DFT results

Q: What does PBE0-D3(BJ) give for the gas-phase reaction RuBr → Ru + Br (remark: spin-orbit coupling is treated only roughly)?
A: The length of the Ru-Br bond to the dissociating ligand before dissociation is 2.391 Å, the summed Wiberg-Mayer bond order to the departing ligand is 0.88, the relaxed bond stiffness (inverse compliance) of the bond being cleaved is 175 N/m, the atoms-in-molecules (AIM) charge on the leaving ligand in the reactant is -0.51 e and the D_e to unrelaxed fragments is 313 kJ mol⁻¹.

Q: What does PBE0-D3(BJ)/SMD//B3LYP-D4 with no outer waters give for [MoO4]²⁻(aq) + H3PO4(aq) ⇌ [MoO2(PO4)(OH)(H2O)]²⁻(aq) (ligand, in any protonation state: phosphate) (remark: not checked against measurements, and ωB97M-V/SMD's mean absolute error on binding constants is 8.1 log units)?
A: The decadic logarithm of K_eq at 25 °C is 5.5.

Task: estimate the PBEsol ΔSCF on r2SCAN+rVV10 geometries result for an F atom (bonded to 2 Cu of the surface) of intact adsorbed IF5 on clean Cu(111) (adsorption density 1.14 nm⁻²) (remark: its lab check passed, but had no case like this; partly dissociated, with a bond stretched by over 18%).
Answer: F 1s BE (vs. E_F, one-point calibration to experiment) 683.08 eV

Task: estimate the PBEsol on r2SCAN geometries result for an Ru atom inserted into amorphous Ru37Ta37N26 (starting positions at the largest voids, after relaxation, mean over sites) (remark: the same calculation in r2SCAN missed its lab check; a learned potential made the glass; single hops understate the barrier to diffusion).
Answer: minimum single-hop barrier 1.46 eV and saddle-point solution energy of the lowest-barrier hop vs. bulk Ru 2.47 eV